Computed values

Task: estimate the r2SCAN+rVV10 result for LaSnTe (space group I4/mmm).
Answer: mean Bader charge on lanthanum atoms 1.60 e, mean Bader charge on tin atoms -0.48 e and mean Bader charge on tellurium atoms -1.12 e

Task: estimate the r2SCAN+rVV10 result for C14H32Gd2O28 (space group P-1).
Answer: mean Bader charge on gadolinium atoms 2.30 e, mean Bader charge on hydrogen atoms 0.49 e, mean Bader charge on carbon atoms 1.04 e and mean Bader charge on oxygen atoms -1.25 e

Q: What does r²SCAN give for ZrPdAl (space group P-62m)?
A: The mean Bader charge on zirconium atoms is 1.61 e, the mean Bader charge on palladium atoms is -2.62 e and the mean Bader charge on aluminum atoms is 1.01 e.

Task: estimate the r²SCAN result for YCoZn2 (space group Cmcm).
Answer: mean Bader charge on yttrium atoms 1.60 e, mean Bader charge on cobalt atoms -0.74 e and mean Bader charge on zinc atoms -0.43 e

Q: What does r²SCAN give for TiIr3Zn2 (space group Cmmm)?
A: The mean Bader charge on titanium atoms is 1.64 e, the mean Bader charge on iridium atoms is -0.92 e and the mean Bader charge on zinc atoms is 0.56 e.

Task: estimate the r²SCAN result for CaAl2Sn2 (space group P-3m1).
Answer: mean Bader charge on calcium atoms 1.40 e, mean Bader charge on aluminum atoms 1.32 e and mean Bader charge on tin atoms -2.01 e

Q: What does r²SCAN give for Ti5Sn3Si (space group P63/mcm)?
A: The mean Bader charge on titanium atoms is 1.10 e, the mean Bader charge on tin atoms is -1.39 e and the mean Bader charge on silicon atoms is -1.33 e.

Task: estimate the r²SCAN result for DyZnIn (space group P6_3/mmc).
Answer: mean Bader charge on dysprosium atoms 1.44 e, mean Bader charge on zinc atoms -0.53 e and mean Bader charge on indium atoms -0.91 e

Q: What does r²SCAN give for K2Hg2(SO3)Cl4 (space group P2_1/m)?
A: The mean Bader charge on potassium atoms is 0.89 e, the mean Bader charge on mercury atoms is 0.80 e, the mean Bader charge on oxygen atoms is -1.41 e, the mean Bader charge on sulfur atoms is 3.11 e and the mean Bader charge on chlorine atoms is -0.57 e.

Task: estimate the r²SCAN result for Ni4AuIn (space group F-43m).
Answer: mean Bader charge on nickel atoms -0.08 e, mean Bader charge on gold atoms -0.50 e and mean Bader charge on indium atoms 0.83 e

Q: What does r²SCAN give for BaSr2CaAu (space group P4/mmm)?
A: The mean Bader charge on barium atoms is 0.41 e, the mean Bader charge on strontium atoms is 0.96 e, the mean Bader charge on calcium atoms is 0.57 e and the mean Bader charge on gold atoms is -2.74 e.

Q: What does r²SCAN give for La2TeO5 (space group P21/c)?
A: The mean Bader charge on lanthanum atoms is 2.17 e, the mean Bader charge on tellurium atoms is 2.29 e and the mean Bader charge on oxygen atoms is -1.32 e.

Q: What does r²SCAN give for Fe3Pd6Cu2 (space group C2/m)?
A: The mean Bader charge on iron atoms is 0.65 e, the mean Bader charge on palladium atoms is -0.37 e and the mean Bader charge on copper atoms is 0.12 e.

Q: What does r2SCAN+rVV10 give for TlSnS3 (space group P-1)?
A: The mean Bader charge on thallium atoms is 0.66 e, the mean Bader charge on tin atoms is 1.63 e and the mean Bader charge on sulfur atoms is -0.76 e.

Q: What does r²SCAN give for ZrNiPtZn (space group F-43m)?
A: The mean Bader charge on zirconium atoms is 1.74 e, the mean Bader charge on nickel atoms is -0.44 e, the mean Bader charge on platinum atoms is -1.55 e and the mean Bader charge on zinc atoms is 0.26 e.

Q: What does r2SCAN+rVV10 give for Y6Bi3Sb2Te (space group C2/m)?
A: The mean Bader charge on yttrium atoms is 1.71 e, the mean Bader charge on bismuth atoms is -1.72 e, the mean Bader charge on antimony atoms is -1.82 e and the mean Bader charge on tellurium atoms is -1.47 e.

Q: What does r²SCAN give for RbLiHg2F8 (space group P-1)?
A: The mean Bader charge on rubidium atoms is 0.93 e, the mean Bader charge on lithium atoms is 0.93 e, the mean Bader charge on mercury atoms is 1.61 e and the mean Bader charge on fluorine atoms is -0.64 e.

Task: estimate the r²SCAN result for Mg7In4 (space group P-6m2).
Answer: mean Bader charge on magnesium atoms 1.41 e and mean Bader charge on indium atoms -2.47 e

Task: estimate the r²SCAN result for AcCuZnP2 (space group P3m1).
Answer: mean Bader charge on actinium atoms 1.79 e, mean Bader charge on copper atoms 0.22 e, mean Bader charge on zinc atoms 0.63 e and mean Bader charge on phosphorus atoms -1.32 e

Task: estimate the r²SCAN result for Ni3ZnSi2 (space group P1).
Answer: mean Bader charge on nickel atoms -0.36 e, mean Bader charge on zinc atoms 0.33 e and mean Bader charge on silicon atoms 0.37 e

Q: What does r²SCAN give for monoclinic Pt3Si?
A: The mean Bader charge on platinum atoms is -0.59 e and the mean Bader charge on silicon atoms is 1.78 e.

Q: What does r2SCAN+rVV10 give for AuSeCl7 (space group P2_1/c)?
A: The mean Bader charge on gold atoms is 0.84 e, the mean Bader charge on selenium atoms is 1.32 e and the mean Bader charge on chlorine atoms is -0.31 e.

Task: estimate the r2SCAN+U result for BaFe2IrO6(O2) (space group C2/m).
Answer: mean Bader charge on barium atoms 1.66 e, mean Bader charge on iron atoms 1.87 e, mean Bader charge on iridium atoms 2.33 e and mean Bader charge on oxygen atoms -0.97 e

Q: What does r²SCAN give for LiAcOBr2 (space group P4/nmm)?
A: The mean Bader charge on lithium atoms is 0.92 e, the mean Bader charge on actinium atoms is 2.23 e, the mean Bader charge on oxygen atoms is -1.44 e and the mean Bader charge on bromine atoms is -0.85 e.

Task: estimate the r2SCAN+U+rVV10 result for HgVCl3 (space group P-1).
Answer: mean Bader charge on mercury atoms 0.27 e, mean Bader charge on vanadium atoms 1.68 e and mean Bader charge on chlorine atoms -0.65 e

Q: What does r2SCAN+rVV10 give for BaCaIrGa (space group R3m)?
A: The mean Bader charge on barium atoms is 0.96 e, the mean Bader charge on calcium atoms is 0.98 e, the mean Bader charge on iridium atoms is -1.88 e and the mean Bader charge on gallium atoms is -0.06 e.

Q: What does r²SCAN give for Ca2RhAg3 (space group R-3m)?
A: The mean Bader charge on calcium atoms is 1.33 e, the mean Bader charge on rhodium atoms is -1.05 e and the mean Bader charge on silver atoms is -0.54 e.

Task: estimate the r2SCAN+rVV10 result for SnSbAsSe (space group R3m).
Answer: mean Bader charge on tin atoms 0.76 e, mean Bader charge on antimony atoms 0.38 e, mean Bader charge on arsenic atoms -0.38 e and mean Bader charge on selenium atoms -0.76 e

Task: estimate the r²SCAN result for SrPd2Sn2 (space group I4/mmm).
Answer: mean Bader charge on strontium atoms 1.45 e, mean Bader charge on palladium atoms -0.77 e and mean Bader charge on tin atoms 0.04 e

Task: estimate the r2SCAN+rVV10 result for La7PCl12 (space group R-3).
Answer: mean Bader charge on lanthanum atoms 1.68 e, mean Bader charge on phosphorus atoms -2.29 e and mean Bader charge on chlorine atoms -0.79 e

Task: estimate the r2SCAN+rVV10 result for C22H16N2O (space group P1).
Answer: mean Bader charge on carbon atoms 0.08 e, mean Bader charge on hydrogen atoms 0.06 e, mean Bader charge on oxygen atoms -1.22 e and mean Bader charge on nitrogen atoms -0.81 e

Q: What does r²SCAN give for La4IrPtAu2 (space group P2/m)?
A: The mean Bader charge on lanthanum atoms is 1.52 e, the mean Bader charge on iridium atoms is -1.86 e, the mean Bader charge on platinum atoms is -1.69 e and the mean Bader charge on gold atoms is -1.26 e.